Calculated properties

Task: estimate the GGA-PBEsol result for Ag<sub>3</sub>TiF<sub>7</sub> (R3m, rhombohedral) (+1% uniaxial strain along [11-20]).
Answer: E(ε) − E(0) 0.134 meV atom⁻¹ and uniaxial stress (tension positive) 0.317 GPa